Calculated properties

At the HSE06+D3(BJ) level, ThOHCl in R-3m shows a theoretical largest gap near EF of 5.251 eV and a theoretical gap between the highest occupied and lowest unoccupied levels of 5.251 eV.